DFT results

[PBEsol] NbRbS3 (Cm, monoclinic), I_{S} center (site 3 of 4), on 1 of 18 sublattice sites: calculated largest Eg near the Fermi energy = 0.565 eV, calculated HOMO-LUMO gap = 0.000 eV
[HSE06] rock-salt YN (Fm-3m, cubic): electron effective mass m* = 0.23 m_0
[rMS-RPBEl] MgCaSbI (R-3m, rhombohedral): directionally averaged hole effective mass (harmonic mean) = 0.443 m_0
[HSE06] Zn4ScLa3 (P4/mmm, tetragonal), (110) face, 7.4 Å slab (remark: doubtful): N(E) within ~0.2 eV of EF = 0.750 states/eV per atom
[r2SCAN+SOC] PdTiSi (P-62m, hexagonal), (10-10) face, 3.7 Å slab: work function φ = 4.45 eV
[optB88-vdW] C15 Cr2Nb (Fd-3m, cubic), Mg_{Nb} center, on 1 of 8 sublattice sites: substitution energy E_sub = 0.61 eV
[PET-OMat-S (machine-learned potential)] Ru5Ni2Al7 (P4/mmm): formation energy from the elements = -0.66 eV atom⁻¹
[HSE06] MgZrAl (P-62m), (10-10) surface, 13.6 Å film (remark: doubtful: it includes the strain energy of another functional's geometry): surface energy = 1.59 J/m2
[r2SCAN] VMnCsCl6 (P312, trigonal) (remark: doubtful: the run may have ended in a false, metastable or unconverged electronic or spin state): N(E) within ~0.2 eV of EF = 0.628 states/eV per atom, degree of spin polarisation around EF = 100 %
[HSE06] ZnTi2Sb3 (P-4m2, tetragonal), V_{Sb}[0] center (5-fold site), 24-atom supercell, referenced to the pure elements (remark: doubtful: it includes the strain energy of another functional's geometry): defect formation energy = 2.58 eV
[SCAN+rVV10] PbSe3 (Pnma, orthorhombic), V_{Se}[0] center (2-fold site), Pb-rich environment, 32 atoms per supercell (remark: doubtful: it includes the strain energy of another functional's geometry): defect formation energy = 0.53 eV
[SevenNet-l3i5 (machine-learned potential)] Cu5Ag (Cmmm, orthorhombic), (010) face, 16.4 Å slab: surface energy = 1.60 J/m2
[MS-PBEl] B2 TiCo (Pm-3m): N(E) within ~0.4 eV of EF = 0.643 states/eV per atom, degree of spin polarisation around EF = 58.76 %, maximum spin magnetic moment on a single atom = 1.307 μ_B
[r2SCAN+D3(BJ)-ATM] Hf2TiSiO8 (I-4m2), Al substituting for Si, 1 in 4: cell spin magnetic moment = 0.998 μ_B, maximum spin magnetic moment on a single atom = 0.144 μ_B
[HSE06] MoWTa2C4 (P3m1, trigonal): calculated energy gap = 0.00 eV
[r2SCAN] PtIrBaO6 (P312, trigonal), Ba_{i}[0] center, 27-atom supercell, referenced to the pure elements: defect formation energy = -3.67 eV
[PBEsol] CoMn3V2Si2 (R3m, rhombohedral), v_{Mn}[0] center (site 1 of 3), 32-atom supercell, referenced to the pure elements: defect formation energy = 1.65 eV
[r2SCAN] SnSi6 (C2/m, monoclinic): calculated largest Eg near the Fermi energy = 0.314 eV, calculated HOMO-LUMO gap = 0.314 eV
[HISS] Al5NiCo2Ru2, thin film exposing the (11-20) face, ~8 Å thick, indexed on the ordered crystal's axes, outermost Al replaced by Si: magnetic moment per atom = 0.23 μB per atom
[MS-PBEl] Co4Cr3Mn5Ge4 (P-43m, cubic) (remark: doubtful): N(E) within ~0.4 eV of EF = 0.279 states/eV per atom, degree of spin polarisation around EF = 92.52 %, maximum spin magnetic moment on a single atom = 3.041 μ_B
[PBEsol] stannite Cu2HgGeS4 (I-42m), Na substituting for Ge, 1 in 4 (remark: doubtful): cell spin magnetic moment = 1.009 μ_B
[r2SCAN] chalcopyrite CuBS2, Cd_{B} center, on 1 of 10 sublattice sites: a-axis lattice constant = 5.024 Å, c = 9.328 Å, average bond length at the dopant site (4 nearest neighbors) = 2.411 Å, volume change per atom = 4.652 %
[BLYP] Pt5Pd2Zn (I4/mmm), Au substituting for Pt (next to 8 Pt and 4 Zn), 1 in 25: N(E) within ~0.4 eV of EF = 0.998 states/eV per atom
[HSE06] ZnPdLa4 (P4/mcc, tetragonal), (101) face, 7.0 Å slab (remark: doubtful: it includes the strain energy of another functional's geometry): surface energy = 0.71 J/m2